Simulation summary

Within DFT (r2SCAN), Al₂GeLa₂ (Cmcm) is found to have a 5d-projected local density of states at the Fermi level per eV per lanthanum atom of 0.63, a 4f-projected local density of states at the Fermi level per eV per lanthanum atom of 0.053, a 3p-projected local density of states at the Fermi level per eV per aluminum atom of 0.22, a 4s-projected local density of states at the Fermi level per eV per germanium atom of 0.005 and a 4p-projected local density of states at the Fermi level per eV per germanium atom of 0.093.
Ni₆SnZn₅ (Cmmm) was studied in DFT (r2SCAN), where its imaginary part of the interband dielectric function at 3 eV equals 7.6 and its imaginary part of the interband dielectric function at 5 eV equals 8.3.